Simulation summary

With HSE06, we obtain for a fluorine–lanthanum defect pair (F_O–La_Hf) in HfO4Zr (Pc) (polar orthorhombic phase, Hf and Zr in alternate (001) planes, charge -1, spin 1/2, on the O site with 1 Hf and 2 Zr at a mean 2.11 Å, about C1 symmetry, nucleus: F with 2 Zr at 2.16 to 2.19 Å and 1 La at 2.44 Å, part of the defect, 2.16 Å from the atom with the most spin) (remark: in a test radical the isotropic part was over 25% off the all-electron value) a smallest-magnitude ¹⁹F HFC tensor principal component of -8.66 MHz, a ¹⁹F hyperfine A-tensor eigenvalue with the second-largest absolute value of -10.5 MHz, a largest-magnitude ¹⁹F HFC tensor principal component of 11.2 MHz and a core-polarisation correction to a_iso(¹⁹F) of -1.71 MHz.

Calculations on randomly placed Pd atoms on Ni sites in NiAl (Pm-3m) (6.1 per 100 lattice sites, or 12% of the Ni sites) with LDA on PBEsol geometries yield a DOS at EF of 0.38 states/(eV atom).

Calculations on an O atom (bonded to 2 In and 2 Ga; 3.45 Å from the defect) at an O vacancy holding two H (charge 0; as two H on metals; the missing O was bonded to 3 Ga; nearest metals Ga at 1.9 Å, Ga at 2.3 Å, Ga at 2.7 Å, Ga at 3.0 Å and Ga at 3.3 Å) in amorphous In-Ga-O with In:Ga = 1:2 with LAK on r2SCAN geometries (remark: such values missed their lab check; a learned potential made the glass; includes a lasting rearrangement of the glass) yield a ¹⁷O C_Q of 2.48 MHz.

With PBEsol (partly with r2SCAN force constants) + T-matrix and Boltzmann transport, we obtain for a palladium substitutional on silicon in 4H-CSi (P6_3mc) (4H polytype, hexagonal (h) Si site, charge +2, no free-carrier scattering, 1e20 defects/cm³, averaged over directions) (remark: the same calculation in r2SCAN missed its lab check on dopants that give free carriers; the defect's scattering is probably a little low; from a small supercell, whose images affect the defect strongly) a phonon thermal conductivity at 300 K with defect-induced force-constant changes but no mass difference of 252 W m-1 K-1.